Calculated properties

LiTiCoSn [F-43m], in the unit cell of LiTiRhSn by r²SCAN -> bulk elastic modulus 53 GPa